First-principles data

When the C–S complex (C(O)–S(O)) in m-hafnium dioxide (energetically preferred configuration in each charge state) is calculated with HSE06 (remark: its two charges lie on unlike sites or axes; not checked against measurements), the (0/-2) charge transition level above the VBM at -1.5% hydrostatic volume change is 3.901 eV, the (0/-2) charge transition level above the VBM at +1.5% hydrostatic volume change is 3.801 eV, the (0/-2) charge transition level above the VBM at -2% biaxial strain in the (001) plane is 4.070 eV, the (0/-2) charge transition level above the VBM at +2% biaxial strain in the (001) plane is 3.670 eV, the CTL (0/-2) referenced to the valence band edge at -1% strain, uniaxial loading along [100] is 3.900 eV and the CTL (0/-2) referenced to the valence band edge at +1% strain, uniaxial loading along [100] is 3.782 eV.
We ran HSE06 on a Mo-for-Zr substitution in monoclinic zirconium oxide [P2_1/c] (energetically preferred configuration in each charge state) (remark: the supercell may bias an open shell's anisotropy; not checked against measurements) and found that its (+1/0) charge transition level above the VBM at -1.5% hydrostatic volume change is 2.718 eV, its (+1/0) charge transition level above the VBM at +1.5% hydrostatic volume change is 2.675 eV, its (+1/0) charge transition level above the VBM at -2% biaxial strain in the (001) plane is 2.901 eV, its (+1/0) charge transition level above the VBM at +2% biaxial strain in the (001) plane is 2.556 eV, its CTL (+1/0) referenced to the valence band edge at -1% strain, uniaxial loading along [100] is 2.740 eV and its CTL (+1/0) referenced to the valence band edge at +1% strain, uniaxial loading along [100] is 2.636 eV.
We ran HSE06 on the F–Zn complex (F(O)–Zn(Sn)) in rutile stannic oxide (energetically preferred configuration in each charge state) (remark: the supercell may bias an open shell's anisotropy; not checked against measurements) and found that its (0/-1) charge transition level above the VBM at -1.5% hydrostatic volume change is 0.951 eV, its (0/-1) charge transition level above the VBM at +1.5% hydrostatic volume change is 0.971 eV, its (0/-1) charge transition level above the VBM at -2% biaxial strain in the (001) plane is 0.943 eV, its (0/-1) charge transition level above the VBM at +2% biaxial strain in the (001) plane is 0.980 eV, its CTL (0/-1) referenced to the valence band edge at -1% strain, uniaxial loading along [100] is 0.962 eV and its CTL (0/-1) referenced to the valence band edge at +1% strain, uniaxial loading along [100] is 0.965 eV.
We ran HSE06 on the Y–vacancy complex (Y(Al)–V(Al)) in corundum (aluminium oxide) (energetically preferred configuration in each charge state) (remark: not checked against measurements) and found that its (-1/-3) charge transition level above the VBM at -1.5% hydrostatic volume change is 2.012 eV, its (-1/-3) charge transition level above the VBM at +1.5% hydrostatic volume change is 1.917 eV, its (-1/-3) charge transition level above the VBM at -2% biaxial strain in the (001) plane is 2.046 eV, its (-1/-3) charge transition level above the VBM at +2% biaxial strain in the (001) plane is 1.690 eV, its Fermi level above E_V at which the stable charge state changes between -1 and -3, for the lowest-energy defect orientation at -1% strain under uniaxial stress along [100] is 1.990 eV and its Fermi level above E_V at which the stable charge state changes between -1 and -3, for the lowest-energy defect orientation at +1% strain under uniaxial stress along [100] is 1.935 eV.
We ran HSE06 on Be on C's site next to Mg on C's site in C [Fd-3m] (in its lowest form at each charge) and found that its (-1/-2) charge transition level above the VBM at -1.5% hydrostatic volume change is 3.172 eV, its (-1/-2) charge transition level above the VBM at +1.5% hydrostatic volume change is 3.120 eV, its defect level (-1/-2) above E_v with -2% biaxial strain in the (001) plane, in the energetically preferred orientation is 3.184 eV, its defect level (-1/-2) above E_v with +2% biaxial strain in the (001) plane, in the energetically preferred orientation is 2.922 eV, its Fermi level above E_V at which the stable charge state changes between -1 and -2, for the lowest-energy defect orientation at -1% strain under uniaxial stress along [110] is 3.092 eV and its Fermi level above E_V at which the stable charge state changes between -1 and -2, for the lowest-energy defect orientation at +1% strain under uniaxial stress along [110] is 3.100 eV.
When the Se–vacancy complex (Se(As)–V(Ga)) in gallium(III) arsenide (GaAs) (energetically preferred configuration in each charge state) is calculated with HSE06, the (-1/-2) charge transition level above the VBM at -1.5% hydrostatic volume change is 0.491 eV, the (-1/-2) charge transition level above the VBM at +1.5% hydrostatic volume change is 0.514 eV, the defect level (-1/-2) above E_v with +2% biaxial strain in the (001) plane, in the energetically preferred orientation is 0.415 eV, the Fermi level above E_V at which the stable charge state changes between -1 and -2, for the lowest-energy defect orientation at -1% strain under uniaxial stress along [110] is 0.473 eV and the Fermi level above E_V at which the stable charge state changes between -1 and -2, for the lowest-energy defect orientation at +1% strain under uniaxial stress along [110] is 0.487 eV.
When Ca on Al's site next to Ge on Al's site in wurtzite AlN [P63mc] (in its lowest form at each charge) is calculated with HSE06 (remark: not checked against measurements), the (+1/0) charge transition level above the VBM at -1.5% hydrostatic volume change is 0.687 eV, the (+1/0) charge transition level above the VBM at +1.5% hydrostatic volume change is 0.679 eV, the (+1/0) charge transition level above the VBM at -2% biaxial strain in the (001) plane is 0.891 eV, the (+1/0) charge transition level above the VBM at +2% biaxial strain in the (001) plane is 0.472 eV, the Fermi level above E_V at which the stable charge state changes between +1 and 0, for the lowest-energy defect orientation at -1% strain under uniaxial stress along [100] is 0.726 eV and the Fermi level above E_V at which the stable charge state changes between +1 and 0, for the lowest-energy defect orientation at +1% strain under uniaxial stress along [100] is 0.644 eV.
When the Mg–N complex (Mg(In)–N(O)) in cubic indium sesquioxide (energetically preferred configuration in each charge state) is calculated with HSE06 (remark: the pair may not be bound; the supercell may bias an open shell's anisotropy; its two charges lie on unlike sites or axes; not checked against measurements), the (+1/-1) charge transition level above the VBM at -1.5% hydrostatic volume change is 2.351 eV, the (+1/-1) charge transition level above the VBM at +1.5% hydrostatic volume change is 2.358 eV, the defect level (+1/-1) above E_v with -2% biaxial strain in the (001) plane, in the energetically preferred orientation is 2.357 eV, the defect level (+1/-1) above E_v with +2% biaxial strain in the (001) plane, in the energetically preferred orientation is 2.355 eV, the Fermi level above E_V at which the stable charge state changes between +1 and -1, for the lowest-energy defect orientation at -1% strain under uniaxial stress along [110] is 2.374 eV and the Fermi level above E_V at which the stable charge state changes between +1 and -1, for the lowest-energy defect orientation at +1% strain under uniaxial stress along [110] is 2.356 eV.